Computed values

Compound; Space group; Case; Method; Remark; Result
reaction MoO2Cl2(g) + 2/9 (CH3)3CNH2(g) → Mo(s) + 8/9 CO2(g) + 1/9 N2(g) + 2 HCl(g) + 2/9 H2O(g); -; -; rev-vdW-DF2; this method missed its lab check, putting depositions too far uphill; "ΔE_rxn (electronic) 1.88 eV; Gibbs free energy change at 200 °C for gaseous reactants and products each at 1 bar 0.48 eV; Gibbs free energy change at 300 °C for gaseous reactants and products each at 1 bar 0.23 eV; Gibbs free energy change at 400 °C for gaseous reactants and products each at 1 bar -0.02 eV"
amorphous Si3N4 with 4.3 NH2 and 4.3 NH per nm²; -; "reaction [C4H7O2]* + HfCl4 → Cl* + [C4H7O2]HfCl3 at a full inhibitor layer of butanoic acid (bound by nPrCOOH + NH2* → C4H7O2* + NH3; 4.3 per nm²), less one molecule per cell,, 1.16 nm² cell, gas at 10 Pa"; transition-state theory on HSE06-D3(BJ)//r²SCAN+rVV10; "not checked against measurements; an unconfirmed saddle; its edge-sharing tetrahedra may be unusually reactive; one patch of a glass that a learned potential made; the slab has a lower form; with estimated vibrations"; "log10 of the net rate per site in s⁻¹ at 150 °C, ignoring competing reactions -11.0; log10 of the net rate per site in s⁻¹ at 250 °C, ignoring competing reactions -6.4; log10 of the net rate per site in s⁻¹ at 350 °C, ignoring competing reactions -3.9"
an adatom of Cl on free-standing monolayer 1T-SnSe2; -; -; DFT-HSE06; not checked against measurements; binding energy of the free neutral atom to the sheet (positive if bound) 0.79 eV
amorphous InGaZnO4 (a-InGaZnO4); -; "O atom (neighbours Ga at 1.85 Å (which has 4 O), Zn at 1.89 Å (3 O), Zn at 1.98 Å (4 O); 3.93 Å from the defect) at an O vacancy (charge +2; the missing O was bonded to 2 Ga and 1 Zn; nearest metals Zn at 1.8 Å, Ga at 2.2 Å, Ga at 2.3 Å, Zn at 2.9 Å and Zn at 3.4 Å)"; HSE06 on r²SCAN geometries; "such values missed their lab check; a learned potential made the glass"; "NQCC C_Q for ¹⁷O 5.39 MHz; quadrupole asymmetry parameter η 0.26"
O-deficient site (V_O) with added N close to the a-HfO2/a-InGa3Zn2O8 interface; -; d_int = 2.5 Å (in a-InGa3Zn2O8, from interface #1); DFT-HSE06; "one site in one model; its depth differs with its charge"; "total spin magnetic moment (q = +4) 1 Bohr magnetons; shortest bond distance from the N atom, to a neighbouring O, charge state +4 1.293 angstrom; IAO charge of the N atom, charge state +4 0.15 e; highest Hirshfeld atomic spin density, on N, q = +4 0.52 Bohr magnetons"
dissociation of C2H5* into C2H4* and H* on the Al-terminated θ-CuAl2(001) surface precovered with 10.9 O atoms/nm²; -; lateral cell area: 1.46 nm²; r²SCAN+rVV10//rev-vdW-DF2; "not checked against measurements; the surface itself rearranges; an adsorbed state may be short-lived; the layer rearranges into a higher form than its reference, and a lower one may exist; the layer has a lower arrangement that the search missed; may include a further rebuilding of the surface"; reaction energy relative to isolated adsorbed species, without coadsorbate interactions 0.31 eV
indium zinc oxide (amorphous, 1 In per 1 Zn); -; "In atom (bonded to 6 O; 3.77 Å from the defect) at interstitial H (charge -1; as a hydroxyl; nearest metals In at 2.6 Å, In at 2.7 Å, In at 2.7 Å, Zn at 2.9 Å and Zn at 3.1 Å)"; HSE06 on r²SCAN geometries; "such values missed their lab check, which had only other elements; a learned potential made the glass; metals trap two of the electrons, and in HSE06 such forms are almost never as stable as charge +1; includes a lasting rearrangement of the glass"; ¹¹⁵In nuclear quadrupole coupling constant (C_Q) -107 MHz
Ar–Ge pair (neutral atoms, isolated); -; lowest-energy state found, with respect to the isolated atoms; scalar-relativistic LDA; not checked against measurements; "pair potential V(r) at r = 0.2 Å 10711.7 eV; pair potential V(r) at r = 0.25 Å 6566.4 eV; pair potential V(r) at r = 0.3 Å 4238.0 eV; pair potential V(r) at r = 0.35 Å 2880.8 eV; pair potential V(r) at r = 0.4 Å 2052.4 eV; pair potential V(r) at r = 0.45 Å 1512.2 eV"
elementary step CHCHCHCHC* + * → CHCHCHC* + CH* on Ru(0001); -; -; harmonic transition-state theory on RPBE//rev-vdW-DF2; -; "log10(kf/s⁻¹) at 200 °C 1.5; log10(kf/s⁻¹) at 300 °C 3.6; log10(kf/s⁻¹) at 400 °C 5.0; 300 °C reverse rate constant per site at unit coverages, log10(k/s⁻¹) 1.5"
Sc- and Ta-codoped o-HfO2 (Pca2₁), Sc at 3.12% and Ta at 3.12% of the cation sublattice; -; all stresses relaxed to zero, one SQS model Hf30ScTaO64, homogeneous (not domain-wall) switching with polar and spacer layers swapped; DFT-r2SCAN; "the same calculation in r2SCAN+rVV10 missed its lab check; real films switch at far lower fields"; "intrinsic coercive field from the maximum slope of the switching path, forward 19.1 MV/cm; intrinsic switching field from the maximum slope of the energy path, backward 19.5 MV/cm"
surface-hydroxylated (0001) α-Al2O3 (areal density of bridging OH = 15.3 nm⁻²); -; "C atom (in C2F3O2; bonded to 2 O and C) of the adsorbed product of the step OH* + CF3COOH → O2CCF3* + H2O, at a coverage of 0.73/nm²"; PBEsol ΔSCF on r²SCAN+rVV10 geometries; "its lab check passed, but had no case like this; the product may have lower forms; less sure, as electrons probably drifted into a level that the hole pulls down"; EB(C 1s) (adsorbate-free surface E_vac = 0, calibrated to one experimental line) 293.16 eV
SiO2(0001) (α-quartz, 9.7 geminal SiOH/nm²); -; etch step (*O)2Si(OH)2 + H2O(g) + NH3(g) → (*O)Si(OH)3 + *OH + NH3(g) (H2O breaking the Si-O back bond, with NH3 as the proton's relay), 1.44 nm² slab model; RPBE//r²SCAN+rVV10; "not checked against measurements; a better way to the gas may need less"; desorption energy E_des of the volatile product -0.12 eV
titanium disilicide (TiSi2); Fddd; Ge-on-Si substitution, lattice parameters ordered a < b < c; LAK + defect scattering theory; not checked against measurements; isotropic average of the dilute-limit defect resistivity per at.% 0.261 μΩ cm per at.%
bare Ir(111) surface; -; Cl atom (bonded to 3 Ir of the surface) of reacted WOCl4 (split into Cl3OW (on Ir) and Cl (on Ir)), at a coverage of 0.98/nm²; PBEsol ΔSCF on r²SCAN+rVV10 geometries; "its lab check passed, but had no case like this; other products may be lower"; Cl 2p3/2 core-level binding energy relative to EF (calibrated against one experimental peak) 198.85 eV
amorphous TiO2; -; reaction Ti-O + NH3 → Ti-NH2 + H-O of one molecule with one Ti-O bond, at one 1.92 Å bond picked for a low transition state, with the attacked Ti bonded to 5 O, and the leaving O to 3 Ti at angles of 105° and 114° to the bond; transition-state theory on r²SCAN+rVV10; "not checked against measurements; a learned potential made the glass; other bonds change too; includes the molecule's move from another atom, where it may react more easily; the attacked bond doesn't fully break; no tunnelling or back reaction"; "log₁₀ A (pre-exponential factor A in s⁻¹, with zero-point correction, 25 °C) 14.6; log₁₀ A (pre-exponential factor A in s⁻¹, with zero-point correction, 400 °C) 13.5; log₁₀ A (pre-exponential factor A in s⁻¹, with zero-point correction, 900 °C) 13.2"
monoclinic hafnia; -; interstitial Ti atom, charge +3, spin 1/2, about C1 symmetry, nucleus: O with 1 Ti at 1.97 Å and 3 Hf at 2.14 to 2.23 Å, 1.97 Å from the atom with the most spin; DFT-HSE06; -; "oxygen-17 hyperfine interaction tensor eigenvalue closest to zero 5.59 MHz; oxygen-17 hyperfine interaction tensor eigenvalue with the middle absolute value -6.03 MHz; ¹⁷O HFC principal value Aii (greatest in magnitude) 6.75 MHz; core contribution to the ¹⁷O Fermi contact term 0.95 MHz"
zinc sulphide (ZnS); F-43m; anti-phase boundary on the (110) plane, laterally shifted from the ideal geometry, p = 10×10²⁰ cm⁻³; LDA on r²SCAN geometries; not checked against measurements; fault energy per unit area 2077 mJ/m²
amorphous indium gallium zinc oxide with an atomic ratio of In:Ga:Zn = 1:1:2; -; "Ga atom (bonded to 4 O; 2.62 Å from the defect) at interstitial H (charge -1; as a hydroxyl; nearest metals Ga at 2.3 Å, Zn at 2.4 Å, Zn at 2.5 Å, Ga at 2.6 Å and In at 2.8 Å)"; HSE06 on r²SCAN geometries; "such values missed their lab check; a learned potential made the glass; metals trap two of the electrons, and in HSE06 such forms are almost never as stable as charge +1; includes a lasting rearrangement of the glass; the sign means little, as η is near 1"; ⁷¹Ga QCC (C_Q) 12.1 MHz
the aqueous cleavage of the Ge-Ge bond of Ge(GeH3)(OH)2-GeH3 (a cluster model of germanium) by HF with H3O⁺; -; 3 further explicit waters, etchant at 1 mol/L, its parts already together, associative path; PBE0-D3(BJ)/SMD//B3LYP-D4; this method missed its lab check; "ΔG of the reactant complex vs. separated reactants (25 °C) -1.7 kJ/mol; ΔG‡(TS1) relative to separated reactants (Ge–F formation + 2 H transfers, 25 °C) 34.4 kJ/mol; Gibbs energy change from the separated reactants to the first intermediate (adduct) at 25 °C 10.5 kJ/mol; G_rel of TS2 (Ge–Ge scission + 2 H transfers, 25 °C, zero at isolated reactants) 142.6 kJ/mol; Gibbs energy of the 2nd intermediate with respect to the infinitely separated reactants at 25 °C (bond ruptured, new group attached to the centre) 137.4 kJ/mol; free energy of the product complex with respect to the isolated reactants at 25 °C 1.5 kJ/mol"
the gas-phase dissociation TiHF3 → TiF3 + H; -; -; ωB97M-V//ωB97X-D3(BJ); not checked against measurements; bond dissociation energy at 0 K 2.31 eV
[Sr(C6H4O2)(H2O)6]⁰(aq); -; "dodecahedral, singlet, ligand bound by 2 phenolic O; ligand, in any protonation state: catecholate"; ωB97M-V/SMD//B3LYP-D4 with 12 explicit outer waters; -; total IAO charge on the outer water molecules -0.08 e
interstitial N2 in amorphous Ga-Zn-O (Ga:Zn = 1:2); -; site beside a cavity, molecular N2 when q = 0, no metal–N bond at either end, n-type limit with EF at the CBM, vs. N2 gas; DFT-HSE06; "a learned potential made the glass; not checked against measurements; without dispersion; one site in one model"; E_f (q = 0) 0.51 eV
O interstitial near the amorphous Al2O3/amorphous InGaZnO4 interface; -; z = 5.0 Å into a-Al2O3 (z = 0 at interface 2), bonding neighbors: q = 0, 2 Al + 1 O, and q = -2, 3 Al; DFT-r2SCAN; "one site in one model; shallow levels aren't counted"; "energetically favored charge state with the Fermi level at the top of the valence band of amorphous InGaZnO4 0.00 e; stable charge state with the Fermi level at the conduction band minimum of a-InGaZnO4 -2 e"
diamond cubic silicon; Fd-3m; substitutional Y, charge 0, spin 1/2, about C1 symmetry, nucleus: Si with 4 Si at 2.35 to 2.36 Å, 5.33 Å from the atom with the most spin; DD-PBE0 on HSE06 geometries; sensitive to the k-mesh; spin density integrated over the atom's Voronoi cell 0.024 electrons
Lu-doped wurtzite GaN with Lu on 8.33% of cation sites; -; (0001) film, 0% biaxial strain, one Ga44Lu4N48 SQS, single-domain; r²SCAN+rVV10; this method missed its lab check; effective thin-film piezoelectric coefficient d33,f (substrate-clamped, along the surface normal) 3.03 pm/V
transition state of the gas-phase oxidative addition Rh(C2H4)Cp + CH4 → RhH(C2H4)(CH3)Cp; -; singlet PES; ωB97X-D3(BJ); -; "d(C–H) of the breaking bond 1.52 angstrom; Mayer bond order for the C-H bond being cleaved 0.35; length of the developing rhodium–carbon bond 2.14 angstrom; Mayer bond index for the forming Rh-C bond 0.66; length of the developing rhodium–hydrogen bond 1.55 angstrom; Mayer bond index for the forming Rh-H bond 0.61"
Ni solute atom at the [001] symmetric tilt Σ5 (310) grain boundary in face-centred cubic Cu; -; one impurity atom per 0.81 nm²; DFT-r2SCAN; this method missed its lab check; segregation energy at the preferred site with respect to the substitutional position in bulk Cu (negative = exothermic) 0.00 eV
gaseous SiI(NMe2)2; -; name: bis(dimethylamido)iodosilicon; ωB97X-D3(BJ); -; ZPVE 4.571 eV
CuAu-ordered Ga0.5Al0.5As; -; Pt-on-Ga substitution, alloy with ordered site occupancies; DFT-HSE06; -; 300 K emission peak width (FWHM) for capture of a CBM electron by the 0 charge state 0.21 eV
the gas-phase dissociative ionization e⁻ + OsOF4 → OsOF3⁺ + F + 2 e⁻; -; -; PBE0-D3(BJ)//ωB97X-D3(BJ); not checked against measurements; reaction threshold energy from thermochemistry at 0 K 14.12 eV
C in place of one Al atom 5.4 Å below the Al-terminated Al3Ti(110) surface; -; C relaxes off the site; rev-vdW-DF2; this method missed its lab check on pure metals; energy cost of replacing one aluminum atom by carbon, relative to gaseous CH4 less 2 H2 and to solid aluminum 3.37 eV
[Ga(C4H2O4)(H2O)4]⁺(aq); -; "octahedral, singlet, ligand bound by 2 carboxyl O; ligand, in any protonation state: maleate"; B3LYP-D4/C-PCM with no outer waters; -; "r(O–H) for the most positive H 0.974 angstrom; zero-point vibrational energy 424.4 kJ/mol; co-ordination number of the gallium centre 6"